DFT results

At the HSE06 level, Pt7Mo (space group I4/mmm, no. 139) shows a density of states within about 0.4 eV of the Fermi level of 0.857 states/eV per atom.
At the r²SCAN+rVV10 level, Sn substituting for In (site 2 of 3) in LaCu6In6 (space group C2/m) (1 in 12) shows a density of states within about 0.4 eV of the Fermi level of 0.265 states/eV per atom.
At the r2SCAN level, a neutral Co monovacancy in TiCoInS3 (space group P2_1/m, no. 11) (supercell size: 36 atoms) shows a density of states within about 0.4 eV of the Fermi level of 0.276 states/eV per atom, a spin polarisation near the Fermi level of -26.87 %, a net spin moment of the cell of 8.997 μB and a largest spin moment on one atom of 1.890 μB.
At the WC level, Ag5Y4Mg (space group P4/mmm, no. 123) shows a density of states within about 0.4 eV of the Fermi level of 0.756 states/eV per atom.
According to LDA, A15 Mo3Al (space group Pm-3n) has a density of states within about 0.4 eV of the Fermi level of 0.447 states/eV per atom.
According to PBEsol, NiRu2Mo (space group P4/mmm, no. 123) has a density of states within about 0.4 eV of the Fermi level of 0.838 states/eV per atom.
At the rev-vdW-DF2 level, AlRuZr (space group P31m, no. 157) shows a density of states within about 0.4 eV of the Fermi level of 0.686 states/eV per atom.
At the r2SCAN level, Al6GaAg2 (space group C2/m, no. 12) shows a density of states within about 0.4 eV of the Fermi level of 0.386 states/eV per atom.
According to HSE06, a substitutional Co impurity at the Cu site in Al4CuNi3 (space group Pmmm, no. 47) (1 out of 4) has a density of states within about 0.4 eV of the Fermi level of 0.273 states/eV per atom.
At the r2SCAN level, a substitutional Si impurity at the Al site in AlZn2Ca4 (space group R-3m, no. 166) (1 out of 4) shows a density of states within about 0.4 eV of the Fermi level of 0.647 states/eV per atom.
According to HSEsol, Zn substituting for Ti in TiAl2 (space group I41/amd) (1 in 8) has a density of states within about 0.4 eV of the Fermi level of 0.330 states/eV per atom.
At the r2SCAN level, a substitutional Co impurity at the Cu site in Al3Cu2 (space group P-3m1, no. 164) (1 out of 12) shows a density of states within about 0.4 eV of the Fermi level of 0.245 states/eV per atom.